Simulation summary

| Formula | Case | Method | Remark | Log10 of the uptake rate on TiN(100) over that on Si3N4 (150 °C) | Log10 of the uptake rate on TiN(100) over that on Si3N4 (250 °C) |
|---|---|---|---|---|---|
| bare TiN(100) versus amorphous Si3N4 with 4.3 NH2 and 4.3 NH per nm² | initial uptake of tricarbonyl(1,3-cyclohexadiene)ruthenium after the inhibitor bis(dimethylamino)dimethylsilane (100 Pa; a full layer wherever it stays), precursor at 10 Pa | transition-state theory on r2SCAN+rVV10 (no better than guessing on published processes) | this method missed its lab check on sticking probabilities; first steps on ideal surfaces, not a film's selectivity; one patch of a glass that a learned potential made; the slab has a lower form; this approach missed its lab check on selectivity; uptake on TiN(100) is rough | -8.7 | -7.4 |